DFT results

With r2SCAN+rVV10 shifted to the HSE06 gap, we obtain for C14H15Cl2N3Zn in P-1 an α_dir(589 nm) of 13 per μm. Calculations on C6H8FeKN3O10 in P2/c with r2SCAN+U+rVV10 shifted to the HSE06 gap yield an α_dir(589 nm) of 6.8 per μm. Calculations on RbHfH2Cl8 in P-1 with r2SCAN+rVV10 shifted to the HSE06 gap yield an α_dir(589 nm) of 9.9 per μm. With r2SCAN+rVV10 shifted to the HSE06 gap, we obtain for La2OCl3 in C2/m an α_dir(589 nm) of 11 per μm. Calculations on barium iridium chloride (BaIrCl6) in C2/c with r2SCAN+rVV10 shifted to the HSE06 gap yield an α_dir(589 nm) of 11 per μm. Calculations on UI2Cl in Cmcm with r2SCAN+rVV10 shifted to the HSE06 gap yield an α_dir(589 nm) of 11 per μm. Calculations on barium calcium copper fluoride (Ba2CaCu3F14) in C2/c with r2SCAN shifted to the HSE06 gap yield an α_dir(589 nm) of 62 per μm. Calculations on strontium chromium nitride (SrCrN2) in P21/c with r2SCAN shifted to the HSE06 gap yield an α_dir(589 nm) of 33 per μm. With r2SCAN+rVV10 shifted to the HSE06 gap, we obtain for cesium copper plutonium sulfide (CsCuPuS3) in Cmcm an α_dir(589 nm) of 15 per μm and a maximum theoretical PV efficiency for a 0.5-micrometer-thick absorber (direct absorption only) of 19.2 %. With r2SCAN shifted to the HSE06 gap, we obtain for lanthanum palladium oxide (La2PdO4) in Cmce an α_dir(589 nm) of 48 per μm. Calculations on La2CdRhO6 in P21/c with r2SCAN shifted to the HSE06 gap yield an α_dir(589 nm) of 4.1 per μm. Calculations on cesium zirconium phosphide (Cs2ZrP2) in Ibam with r2SCAN+rVV10 shifted to the HSE06 gap yield an α_dir(589 nm) of 14 per μm. Calculations on sodium palladium selenide (Na2PdSe2) in Immm with r2SCAN shifted to the HSE06 gap yield an α_dir(589 nm) of 12 per μm. Calculations on rubidium silver neptunium selenide (RbAgNpSe3) in Cmcm with r2SCAN+rVV10 shifted to the HSE06 gap yield an α_dir(589 nm) of 12 per μm. With r2SCAN+rVV10 shifted to the HSE06 gap, we obtain for sodium tin tantalum selenide (Na3Sn2TaSe6) in C2/m an α_dir(589 nm) of 18 per μm. With r2SCAN+rVV10 shifted to the HSE06 gap, we obtain for cesium phosphide (Cs4P3) in Cmcm an α_dir(589 nm) of 7.4 per μm.